DFT results

The (11-20) surface of AuGaAl (space group R-3m) (8.5 Å film) was studied in PBEsol, where its work function equals 4.63 eV.

the ordered In0.5Al0.5N(11-20) surface (space group P3m1) (9.9 Å thick film) was studied in PBE0@PBE, where its ionization energy equals 6.45 eV.

Within LAK, an Al_Ge center in Ti2CGe MAX phase (12.5% Al substitution) is found to have a density of states within about 0.4 eV of the Fermi level of 0.371 states/eV per atom.

Within LDA, a neutral H_i center in hexagonal magnesium diboride (B-rich limit, 24-atom supercell) is found to have a formation energy of 0.45 eV.

Within PBEsol, the 2H-silver cobalt oxide(11-20) surface (7.1 Å thick film) is found to have a surface energy of 1.56 J/m².

Within SevenNet-0 (machine-learned potential), a neutral Pt vacancy in PtPdNi2 (space group Pmmm) (32-atom cell, from the pure elements) is found to have a formation energy of 1.91 eV.

N substituting for O (next to 2 Ta) in Ba2HfTaO6 (space group P4/mmm) (8.33% N) was studied in PBE, where its lattice constant a equals 4.164 Å, its lattice constant c equals 8.294 Å, its mean distance from the doped site to its 2 nearest neighbours equals 2.007 Å and its change in volume per atom equals 0.159 %.

Within MACE-MPA-0 (machine-learned potential), a neutral S_i center in ordered PbS0.8Se0.2 (space group C2/m) (30-atom host supercell, chemical potentials taken from the elemental phases) is found to have a formation energy of 1.14 eV.